Within r2SCAN, in-plane Sn diffusion along the coincidence interface between Cu(111) and Si-terminated 3C-SiC(111) (13:9 heterointerface supercell, azimuthal angle 13.9°, misfit strain of -1.4% and -1.4% accommodated in SiC) (remark: this method missed its lab check; an idealized interface) is found to have an energy of substitutional Sn relative to the lowest-energy Sn configuration there of 0.00 eV and a ΔE(Sn_Cu–V_Cu) vs. the lowest-energy Sn configuration there of 0.66 eV. Sn diffusion along the coincidence interface of Mo(001) with TiN(001) (matched at 8:9 surface cells, rotated by 45°, TiN strained by -0.7% and -0.7%) was studied in RPBE (remark: the same calculation in r2SCAN missed its lab check; an idealized interface), where its energy of substitutional Sn relative to the lowest-energy Sn configuration there equals 0.00 eV, its ΔE(Sn_Mo–V_Mo) vs. the lowest-energy Sn configuration there equals 0.29 eV and its E(Sn interstitial or interstitialcy) − E(most stable Sn state there) equals 1.92 eV. Within r2SCAN, tin interfacial diffusion at the coincidence-lattice interface of Rh(111) against O-terminated SiO2 α-quartz (0001) (13:4 heterointerface supercell, azimuthal angle 13.9°, misfit strain of -1.5% and -1.5% accommodated in SiO2) (remark: this method missed its lab check; an idealized interface) is found to have an energy of substitutional Sn relative to the lowest-energy Sn configuration there of 0.00 eV and a ΔE(Sn_Rh–V_Rh) vs. the lowest-energy Sn configuration there of 0.29 eV. Sn diffusion along the coincidence interface of Rh(111) with Si-terminated 3C-SiC(111) (matched at 4:3 surface cells, rotated by 30°, SiC strained by 0.7% and 0.7%) was studied in r2SCAN (remark: this method missed its lab check; an idealized interface), where its energy of substitutional Sn relative to the lowest-energy Sn configuration there equals 0.00 eV and its ΔE(Sn_Rh–V_Rh) vs. the lowest-energy Sn configuration there equals 1.17 eV.